DFT results

formula; space group; method; result
Cs2LiYBr6; R-3m; r2SCAN+rVV10 shifted to the HSE06 gap; "refractive index at long wavelengths 1.80; electronic permittivity 3.22; refractive index at 589 nm 1.83; birefringence at long wavelengths 0.005; birefringence at 589 nm 0.006; Abbe number 32"
Co(BC4N4)2·2H2O; #5; r2SCAN+rVV10 shifted to the HSE06 gap; "refractive index at long wavelengths 1.56; electronic permittivity 2.44; refractive index at 589 nm 1.58; birefringence at long wavelengths 0.024; birefringence at 589 nm 0.026; Abbe number 59"
Sr4N2IF; #166; r2SCAN shifted to the HSE06 gap; "refractive index at long wavelengths 2.16; electronic permittivity 4.66; refractive index at 589 nm 2.30; birefringence at long wavelengths 0.046; birefringence at 589 nm 0.045; onset of direct absorption at 1 per μm 2.72 eV"
TlMgAsO4·6H2O; Pmn21; r2SCAN+rVV10 shifted to the HSE06 gap; "refractive index at long wavelengths 1.63; electronic permittivity 2.64; refractive index at 589 nm 1.65; birefringence at long wavelengths 0.007; birefringence at 589 nm 0.008; Abbe number 46"